Calculated properties

hexagonal Sn$_{2}$InNi$_{3}$ (space group P6/mmm), under biaxial strain of -3% in the (0001) plane | LDA | D(E) averaged from about 0.2 eV below to about 0.2 eV above E$_{F}$: 0.385 states/eV per atom